Calculated properties

We ran DFT (PBEsol) on F6 Li1 Tc1 (space group #225) and found that its Voigt-Reuss-Hill Poisson ratio ν_VRH is 0.287, its longitudinal wave velocity of the polycrystalline aggregate is 4.171 km s⁻¹, its isotropic aggregate VS is 2.279 km s⁻¹ and its θD^el is 309.8 K.
When Al3 As4 In3 P2 (space group #156) is calculated with DFT (PBEsol), the volume per atom is 24.5 Å³ per atom.
We ran DFT (PBEsol) on Al1 As3 Ga3 P1 (space group #156) (+2% biaxial strain in the (0001) plane) and found that its lowest optical phonon frequency at Γ (imaginary shown as negative) is 48.97 1/cm.
We ran HSE06 hybrid DFT on InSb2S (space group P-1) (on the lattice of InSb2Se) and found that its theoretical electronic band gap is 0.94 eV.
We ran r2SCAN meta-GGA on Se2 Te1 Y2 (space group #71) and found that its volume per atom is 32.2 Å³ per atom.
When Pb1 Sn1 Ti2 Zr2 (space group #107) is calculated with MACE-MPA-0 (machine-learned potential) (remark: without LO-TO splitting), the ω_max(Γ) is 231 1/cm.
We ran DFT (PBEsol) on Au1 Pb1 Pr1 (space group #186) and found that its volume per atom is 25.3 Å³ per atom.
We ran PET-OMat-S (machine-learned potential) on Ag1 Co2 Zr2 (space group #71) (+0.75% biaxial strain in the (001) plane) and found that its volume per atom is 16.7 Å³ per atom.